Simulation summary

compound  symmetry  case  functional  calculated highest occupied to lowest unoccupied eigenvalue gap [eV]
Cd3SeTe2  P-4m2, no. 115  bismuth atom occupying a tellurium lattice site (site 2 of 3), 1 in 8  r2SCAN+SOC  0.000